Within rev-vdW-DF2, CN adsorbed on Ru/Si-terminated CsCl-type RuSi(110) (0.97 nm² cell) (remark: the surface itself rearranges; at best metastable in rev-vdW-DF2; a forced packing, past saturation) is found to have a work function at an adsorbate density of 14.4 nm⁻² of 9.49 eV and an average net Bader charge on each adsorbate at 14.4 nm^-2 of -0.53 e.
Within scalar-relativistic r2SCAN, an isolated pair of neutral P and Y atoms (lowest electronic state found) is found to have an energy of the highest occupied orbital at an internuclear distance of 1.8 Å of -3.41 eV, an energy of the highest occupied orbital at an internuclear distance of 2 Å of -3.90 eV and an energy of the highest occupied orbital at an internuclear distance of 2.2 Å of -4.27 eV.
Within r2SCAN+rVV10, atomic hydrogen on the bare AlN(10-10) surface (coverage 1.08 per nm²) is found to have a Bader charge on the adsorbate (net, positive for electron loss) of 0.35 e, a shift in the local vacuum level above the surface upon adsorption of 0.16 eV and a size of the Hirshfeld-partitioned spin moment on the adsorbed species of 0.02 μB.
An O atom (neighbours Ga at 1.86 Å (which has 3 O), In at 2.10 Å (5 O), In at 2.32 Å (5 O), In at 2.54 Å (6 O); 2.24 Å from the defect) at an O vacancy (charge +1; the missing O was bonded to 2 In and 1 Ga; nearest metals Ga at 1.7 Å, In at 2.0 Å, In at 2.1 Å, In at 3.1 Å and Ga at 3.2 Å) in amorphous mixed oxide of indium, gallium and zinc in the atomic proportions 4:2:3 was studied in HSE06 on r2SCAN geometries (remark: not checked against measurements; a learned potential made the glass; this form is never the stable one in HSE06), where its contact hyperfine parameter for O-17 equals -72.6 MHz, its smallest-magnitude principal component of the oxygen-17 hyperfine interaction equals -62.8 MHz, its ¹⁷O hyperfine principal value (intermediate in magnitude) equals -63.5 MHz and its ¹⁷O hyperfine tensor eigenvalue of greatest magnitude equals -91.5 MHz.
Within PBE0-D3(BJ), gaseous TiCp(NMe2)3 is found to have a closest Ti-C separation between the central atom and its ligands of 2.398 Å, a largest Ti-C separation between central Ti and a ligand C of 2.426 Å, a central-atom-to-ligand Ti-N distance of 1.914 Å, an IAO atomic charge at the Ti centre of 1.30 e and a Bader partial charge on the Ti centre of 2.04 e.
gaseous Ru(C5Me5)(C5H7N2) (C5H7N2 has SMILES Cc1cc(C)[n-]n1) (from the crystal with space group P212121, 4 formula units per primitive cell) was studied in rev-vdW-DF2, where its dipole moment magnitude equals 3.80 D, its lowest harmonic vibrational frequency equals 10 cm-1, its average Ru–N bond length equals 2.170 Å and its average Ru–C bond length equals 2.180 Å.
Within r²SCAN, Cl(O)–C(O) in beta-gallium(III) oxide (charge -1, on the O site with 4 Ga at 1.87 to 2.07 Å and the O site with 3 Ga at 1.84 to 1.94 Å, atom: C with 4 Ga at 1.88 to 1.95 Å, part of the defect) is found to have a C Bader charge q (ground state) of -1.51 e.
Within LDA, wurtzite GaN alloyed with Y at 33.3% of the cation sites ((0001) film at -1% biaxial strain, one quasi-random Ga32Y16N48 cell, uniform polarization reversal through the layered hexagonal structure) (remark: not checked against measurements) is found to have a barrier height for polarization switching of 365.4 meV per formula unit and an energy of the switched state relative to the initial state, with the dopant sites unchanged of 0.6 meV per formula unit.
An O atom (bonded to 2 In and 2 Zn; 2.84 Å from the defect) at interstitial H (charge -1; as H on metal; nearest metals Zn at 1.7 Å, In at 2.0 Å, In at 2.6 Å, Zn at 3.0 Å and Ga at 3.1 Å) in amorphous mixed oxide of indium, gallium and zinc in the atomic proportions 5:1:6 was studied in r²SCAN (remark: such values missed their lab check; a learned potential made the glass; usually not the lowest form at this charge; the sign means little, as η is near 1), where its ¹⁷O QCC (C_Q) equals 3.11 MHz and its quadrupolar asymmetry parameter η_Q equals 0.91.
the WCl2⁺ + F + 2e⁻ channel in electron ionization of gaseous WFCl2 was studied in ωB97M-V//ωB97X-D3(BJ) (remark: not checked against measurements), where its 0 K thermochemical threshold energy equals 13.79 eV.
the reaction SiH2Br2* → SiHBr2* + H* on Si-terminated TaSi2(10-12) was studied in harmonic transition-state theory on RPBE//rev-vdW-DF2 (remark: it probably has a faster way to split), where its log10 of the rate constant of the forward reaction in s⁻¹ at 200 °C equals 13.0, its log10 of the rate constant of the forward reaction in s⁻¹ at 300 °C equals 13.0, its log10 of the rate constant of the forward reaction in s⁻¹ at 400 °C equals 13.1, its common logarithm of the rate constant of the back reaction in s⁻¹ per site, at 300 °C and unit coverages equals 10.1 and its log10 of the reactive sticking coefficient at 300 °C equals -4.0.
Within optB88-vdW//rev-vdW-DF2, the reaction SiFI* → SiI* + F* on Si-terminated C49-TiSi2(021) (axes a < c < b) (remark: the same calculation in rev-vdW-DF2 missed its lab check) is found to have an activation barrier relative to the adsorbed reactant of 0.81 eV.
Within r2SCAN+rVV10, Ga/P co-substituted anatase TiO2 with 1 Ga and 1 P on the Ti sublattice per 16 f.u. (lowest arrangement found, stress-free, space group P1) (remark: not checked against measurements) is found to have an effective number of neighbours coordinating gallium of 4.8, a max. Ga displacement from ideal site of 0.32 Å, a mean phosphorus–ligand distance of 1.550 Å, a length of the shortest bond to any phosphorus atom of 1.521 Å, an effective number of neighbours coordinating phosphorus of 4 and a max. P displacement from ideal site of 0.48 Å.
Within HSE06 ΔSCF on r2SCAN geometries, H(i)–Si(Zr) in monoclinic zirconium dioxide (P21/c) (charge -1, atom: O with 3 Zr at 2.08 to 2.13 Å, 2.1 Å from the defect) (remark: such values missed their lab check) is found to have an O 1s XPS chemical shift vs. the equivalent site in the defect-free crystal of -0.88 eV and an O 1s XPS chemical shift vs. the mean of all oxygen sites in the defect-free crystal of -0.63 eV.
Y/Sb co-substituted anatase TiO2 with 1 Y and 1 Sb on the Ti sublattice per 8 f.u. (lowest arrangement found, stress-free, space group P1, the ideal anatase cell's axes a ≤ b) was studied in PBEsol on r2SCAN+rVV10 geometries (remark: not checked against measurements), where its ⟨Z*_aa⟩ of Ti equals 5.95 e, its mean Born effective charge Z*_bb of Ti equals 6.06 e, its mean Born effective charge Z*_cc of Ti equals 5.12 e, its ⟨Z*_aa⟩ of Y equals 3.77 e, its mean Born effective charge Z*_bb of Y equals 4.18 e and its mean Born effective charge Z*_cc of Y equals 4.27 e.
Within scalar-relativistic LDA, the Ne + Y system (two neutral atoms in free space) (lowest electronic state found, relative to the separate atoms) (remark: not checked against measurements) is found to have an interatomic potential energy U(r) at r = 0.5 Å of 812.0 eV, an interatomic potential energy U(r) at r = 0.6 Å of 467.4 eV, an interatomic potential energy U(r) at r = 0.7 Å of 270.0 eV, an interatomic potential energy U(r) at r = 0.8 Å of 161.1 eV, an interatomic potential energy U(r) at r = 0.9 Å of 101.0 eV and an interatomic potential energy U(r) at r = 1 Å of 66.01 eV.
the reaction 2 RuH2(PF3)4(g) + 3 SiH4(g) → Ru2Si3(s) + 8 PF3(g) + 8 H2(g) was studied in r2SCAN+rVV10//rev-vdW-DF2 (remark: this method missed its lab check, putting depositions too far uphill), where its ΔE_elec of reaction equals 2.70 eV, its thermodynamic driving force as ΔG of reaction at 200 °C, each gas at 1 bar equals -5.17 eV, its thermodynamic driving force as ΔG of reaction at 300 °C, each gas at 1 bar equals -6.65 eV and its thermodynamic driving force as ΔG of reaction at 400 °C, each gas at 1 bar equals -8.12 eV.
Within PBEsol on rescaled r2SCAN geometries, a substrate-free layer, 1.78 nm thick, parallel to the (110) plane of Mo (molybdenum) (Im-3m) (8 atomic layers, with 7.1 N atoms/nm² adsorbed in an ordered layer on the top face) (remark: this method missed its lab check on elements' work functions) is found to have a mean work function φ (upper and lower surfaces) of 5.11 eV.
Within HSE06, a S(O) center in monoclinic hafnia (P21/c) (on the O site with 3 Hf neighbours at a mean 2.08 Å, net spin 1 μB at charge +1 and 0 μB at charge 0) (remark: it has rearranged away from the named sites; one charge is never the lowest (negative U); such energies were too low in their lab check) is found to have a photon energy of vertical emission on electron capture at charge +1, if radiative of 2.73 eV and an E_opt (vertical), electron photoionization to the conduction band from charge 0 of 5.22 eV.
Within ωB97M-V//ωB97X-D3(BJ), the gas-phase reaction between MoCl4 and SiF2 yielding the insertion product Mo(SiClF2)Cl3 (remark: this method missed its lab check on transition metals' reaction enthalpies) is found to have a heat of reaction ΔH at 298 K of -145.9 kJ/mol, a Δ_rG(100 °C, 1 bar) of -86.5 kJ/mol, a Δ_rG(200 °C, 1 bar) of -69.8 kJ/mol, a Δ_rG(300 °C, 1 bar) of -53.3 kJ/mol and a Δ_rG(400 °C, 1 bar) of -36.7 kJ/mol.
a polar o-phase (Pca21) HfO2 (001) film with 6 layers of metal ions and vacuum on both sides (polar axis c, 1×2 cell, with 2 × (OH⁻ added on the positive face and H⁺ added on the negative face), doped with 1 Ta for Hf and 1 N for O per 52 Å² cell, dopants in the outermost cation layer at the polarization's negative face) was studied in r2SCAN on r2SCAN+rVV10 geometries (remark: not checked against measurements; includes a lasting rearrangement of the host; sensitive to the arrangement of H), where its doping-induced shift of the vacuum level at the positive polar face relative to that at the negative polar face equals -1.51 eV.
the gas-phase reaction SiCl3(NiPr2) → SiCl3(NHiPr) + propene was studied in PBE0-D3(BJ) (remark: not checked against measurements), where its heat of reaction at 298 K (ΔH, negative if exothermic) equals 67.7 kJ/mol and its reaction entropy at 298 K and 1 bar equals 201 J/(mol K).
Within r²SCAN, one N atom replacing one O atom in amorphous Ga-Zn oxide (Ga:Zn atomic ratio 2:1) (at an O site originally bonded to Ga at 1.87 Å, Ga at 1.90 Å, Ga at 1.94 Å) (remark: a learned potential made the glass; not checked against measurements, and a related check on crystals missed; one site in one model) is found to have a V_O filling energy per ½N2 (charge 0 vacant, -1 occupied, ε_F at the CBM, negative if energy is released) of -1.23 eV and a V_O filling energy per ½N2 (charge +2 vacant, -1 occupied, ε_F at the CBM, negative if energy is released) of -2.01 eV.
Within ωB97X-D3(BJ), gaseous TiI3⁺ (singlet, cation of: titanium triiodide) is found to have a harmonic vibrational frequency of mode 1 of 6 (ascending order) of 63 cm-1, a harmonic vibrational frequency of mode 2 of 6 (ascending order) of 63 cm-1, a harmonic vibrational frequency of mode 3 of 6 (ascending order) of 64 cm-1, a harmonic vibrational frequency of mode 4 of 6 (ascending order) of 266 cm-1, a harmonic vibrational frequency of mode 5 of 6 (ascending order) of 405 cm-1 and a harmonic vibrational frequency of mode 6 of 6 (ascending order) of 405 cm-1.
a short-circuited Co(0001)/wurtzite Al0.75Sc0.25N(0001)/Co(0001) capacitor (8 cation planes thick, ordered alloy with zigzag chains of the rarer cation, hcp Co strained to fit the film, abrupt single-domain model) was studied in LDA on r2SCAN+rVV10 geometries (remark: not checked against measurements; an electrode reconstructed), where its out-of-plane electric field E_z inside the film (negative if antiparallel to P) equals 1.4 MV/cm.
Within PBE0-D3(BJ), the gas-phase reaction AsMe2(OiPr) → AsMe2 + OiPr (remark: not checked against measurements) is found to have a BDE at 298 K of 290.1 kJ/mol and a reaction entropy at 298 K and 1 bar of 181 J/(mol K).
gaseous GeH3(OMe) (name: methoxygermane) was studied in r2SCAN-D4//ωB97X-D3(BJ) (remark: not checked against measurements), where its vertical ionisation energy (VIE) equals 9.82 eV and its AIE equals 9.33 eV.
Within rev-vdW-DF2, the reaction Al(EtCp)Cl* → AlCl* + (EtCp)* on Al/Ni-terminated NiAl(110) (remark: this method missed its lab check; the saddle has no imaginary mode on a rigid slab) is found to have an activation barrier relative to the adsorbed reactant of 0.49 eV.
Within PBEsol, the monoclinic polymorph of Hf0.5Zr0.5O2 (space group P21/c) (clamped to the polar phase's (111) plane at -2% biaxial strain, in its own lowest orientation, one quasi-random Hf16Zr16O64 cell) (remark: not checked against measurements; the monoclinic phase is strongly distorted) is found to have an energy difference from the polar Pca2_1 film, E − E_film(Pca2_1) of 0.9 meV per formula unit.
Within optB88-vdW on rev-vdW-DF2 geometries, an ordered monolayer of the phosphonic acid C11H23O3P (R-PO(OH)2 → RPO3H* + ½ H2, R = undec-10-enyl) on bare Co(0001) (4.76 molecules per nm², 1 per cell) (remark: this kind of calculation missed its lab check; such changes were mostly too negative; noisy by about 0.05 eV) is found to have a work function shift relative to the uncoated surface of -1.29 eV.
Tetrakis(dimethylamido)hafnium adsorbed on a full inhibitor layer of HCOOH (bound by HCOOH → CHO2* + ½ H2; 6.7 per nm²), less one molecule per cell, on bare Cu(111) (1.48 nm² cell, gas at 10 Pa) was studied in transition-state theory on optB88-vdW//r2SCAN+rVV10 (remark: not checked against measurements; the inhibitors move aside, over an unknown barrier; with estimated vibrations), where its log10 of the equilibrium site occupancy (fraction of sites) by the intact molecule at 250 °C, neglecting reactions equals -2.1.
Within RPBE-D3//r2SCAN+rVV10, Si2Cl6(ads) on surface-fluorinated wurtzite-structure ZnO(10-10) with 11.9 F per 100 Å² (coverage 0.75 per nm², intact) (remark: not checked against measurements; the surface is metastable, as it has a lower form; at best metastable, as a reacted form is lower in r2SCAN+rVV10) is found to have an energy of adsorption, negative when adsorption is favorable of -0.49 eV.